First-principles data

PBEsol predicts that Ga2Al3N5 (space group R3m, rhombohedral) has a lowest optical phonon at the zone centre (negative if imaginary) of 94.60 cm⁻¹, a mean electronic relative permittivity of 5.096, a long-wavelength refractive index (mean over directions) of 2.257 and a birefringence (extraordinary less ordinary index) of -0.004. HSE06 predicts that Hf4Nb4MgIn (space group Cmmm) has a formation energy of -0.07 eV per atom. PBEsol predicts that Ag2ZnIn (space group R3m, rhombohedral) has a resistivity at 300 K of 8.6 μΩ cm. DD-r2SCANH gives Li2CdSiSe2STe (space group Cm, monoclinic) (+2.4% biaxial strain parallel to (001)) a computed band gap of 2.81 eV. LDA+SOC predicts that ZrAgGa (space group P-6m2) has a density of states within about 0.2 eV of the Fermi level of 0.702 states/eV per atom and a mean Fermi velocity of 3.700 10⁵ m/s. r2SCAN+SOC predicts that Pb5SeTe4 (space group R-3m, rhombohedral) has a formation energy of -0.44 eV per atom. SG4 gives ZrNbCGa (space group P-3m1, trigonal) a formation energy of -0.72 eV per atom. MACE-MPA-0 (machine-learned potential) predicts that NbNiSn (space group F-43m) has a longitudinal speed of sound in a polycrystal of 5.702 km/s, a transverse speed of sound in a polycrystal of 3.057 km/s and an elastic Debye temperature of 388.5 K. HSE06 gives GaAlB2Sb4 (space group Pmm2, orthorhombic) a computed band gap of 0.53 eV. PBEsol+DMFT predicts that Ta2VC2Si (space group I4mm, tetragonal) has a largest lasting moment of a d shell in the paramagnet of 0.154 μB, a largest instantaneous moment of a d shell of 1.752 μB and a mass enhancement of the quasiparticles of 1.100. PBEsol predicts that CaZn2As2 (space group P-3m1, trigonal) (constrained to the CaCd2As2 lattice) (remark: without LO-TO splitting) has a highest zone-center phonon frequency of 181 cm⁻¹. PET-OMat-S (machine-learned potential) predicts that YV2Ga2 (space group I4/mmm, tetragonal) (at 5 GPa) has a volume of 17.0 Å³ per atom.